Calculated properties

Calculations on Mg3SnO5 in Cmcm with r²SCAN yield a density of 4.97 g/cm³ and a cohesive energy of 5.01 eV/atom.